According to hybrid DFT (HSE06), SrSnS3 (R-3, rhombohedral) has a calculated widest gap in the density of states around E_F of 2.568 eV and a calculated energy gap between occupied and unoccupied states of 2.568 eV.
According to hybrid DFT (HSE06), the Sr2NiH5 (100) surface (I4mm, tetragonal) (7.8 Å slab) (remark: doubtful: it includes the strain energy of another functional's geometry) has a surface energy of 0.69 J m-2.
At the DFT-PBEsol level, a Ti substitutional on vanadium (7-fold site) in NiV2O6 (Amm2, orthorhombic) (1 of 8 replaced) shows an a-axis lattice constant of 5.170 Å, a b of 5.278 Å, a lattice constant c of 9.144 Å, a mean nearest-neighbor distance d_NN of the dopant site of 1.624 Å and a ΔV_atom/V_atom of -0.933 %.
At the DFT (r2SCAN) level, Ca3Pt2Ga4 (C2/m) shows an a-axis lattice constant of 10.83 Å, a b of 4.256 Å and a lattice constant c of 8.876 Å.
According to DFT (r2SCAN), the Pt2Ni (001) surface (I4/mmm, tetragonal) (22.0 Å slab) has a surface energy of 1.82 J m-2.
According to r2SCAN+SOC, BaAgCuSb2 (P4/nmm) has an average DOS within approximately ±0.4 eV of the Fermi level of 0.322 states/eV per atom.
At the r2SCAN+D3(BJ) level, MoVS3Se (Cm) shows a formation energy from the elements of -0.98 eV atom⁻¹.
At the PBEsol+SOC level, a 2D sheet of AuCoF6 (P-1, triclinic) (1L nanosheet) shows an electron affinity χ of 7.42 eV.
At the DFT (r2SCAN) level, a neutral Ta vacancy (next to 12 Fe, 1 Mg and 3 Ta) in MgTa3Fe8 (P3m1, trigonal) (36-atom supercell) shows an average DOS within approximately ±0.4 eV of the Fermi level of 0.646 states/eV per atom, a DOS spin polarization near E_F of 3.32 %, a total spin magnetic moment of the cell of 41.43 Bohr magnetons and a largest single-site spin moment (m_max) of 2.130 Bohr magnetons.
At the SevenNet-0 (machine-learned potential) level, a Mo substitutional on Ti in TiTa2Sb (P4_2/mmc, tetragonal) (1 of 8 replaced) shows an energy of substitution of 0.48 eV.
At the hybrid DFT (HSE06) level, Sc2C3N6 (C2/m, monoclinic) shows a calculated widest gap in the density of states around E_F of 2.901 eV and a calculated energy gap between occupied and unoccupied states of 2.901 eV.
According to hybrid DFT (HSE06), the LaTlSSe (11-20) surface (R3m, rhombohedral) (10.7 Å slab) has a surface energy of 0.58 J m-2.